crystal, space group, case, theory, remark, result
Cs2NaTiBr6, -, "(110) slab, ca. 8 Å thick, outermost bromine exchanged for iodine", HSE, -, largest spin moment on one atom 0.907 μB
B33 HfPt, Cmcm, "neutral Pt vacancy, 24-atom cell", GGA-PBEsol, -, density of states within about 0.4 eV of the Fermi level 0.597 states/eV per atom
Ba3Sr5Mg, Imm2, -, PET-MAD-S 1.6 (machine-learned potential), -, bulk modulus 13 GPa
La2Zn2AsSbO2, P4mm, "Al substituting for Zn, 1 in 8", r2SCAN+rVV10+SOC, doubtful: it includes the strain energy of another functional's geometry, substitution energy 0.53 eV
Y2GeCl2, "P-3m1, No. 164", "2D sheet, 1 ML", rVV10, -, cleavage energy 0.27 J/m²
Ti2Ag (101), "I4/mmm, No. 139", 5.6-Å-thick slab, HISS, -, density of states within about 0.2 eV of the Fermi level 0.595 states/eV per atom
CaZrO3 (010), "Cmcm, No. 63", 10.3-Å-thick slab, GGA-PBEsol, -, ionization potential 3.21 eV
cubic Hf3N4, "I-43d, No. 220", "Mn at the Hf position, 1/12 substitution", r²SCAN, -, lattice constant a 6.705 Å; mean distance from the doped site to its 8 nearest neighbours 2.331 Å; change in volume per atom -0.102 %
IrGe (100), "Pnma, No. 62", 8.3-Å-thick slab, HISS+SOC, doubtful: it includes the strain energy of another functional's geometry, surface energy 2.47 J/m²
Ni7Si3, "C2/m, No. 12", -, BEEF-vdW, -, calculated band gap 0.00 eV
SrPd2Ga, "P6_3/mmc, No. 194", "neutral H interstitial, supercell of 32 atoms", r²SCAN, -, density of states within about 0.4 eV of the Fermi level 0.409 states/eV per atom
Y3Zn9Al2, "C2/m, No. 12", "neutral missing Y atom (17-fold site), supercell of 28 atoms", r²SCAN, -, density of states within about 0.4 eV of the Fermi level 0.455 states/eV per atom